[r2SCAN with semicore states] a-InGaZnO₄ at a low density of 5.24 g/cm³, In atom (bonded to 5 O at 2.07 to 2.26 Å), quenched structure 5, no defects (remark: such values missed their lab check, which had only other elements; a learned potential made the glass): ¹¹⁵In nuclear quadrupole coupling constant (C_Q) = 219 MHz